First-principles data

| Compound | Space group | System | Method | Result |
|---|---|---|---|---|
| Pb₂HfGeN₄ | Cm, no. 8 | +2% uniaxial strain along [100] | HSE06@PBE | calculated lowest direct bandgap 3.116 eV |
| Cd3B2Ge3C2 | P-6m2 | - | DFT-LDA | electronic density of states near the Fermi level (within about 0.2 eV) 0.342 states/eV per atom |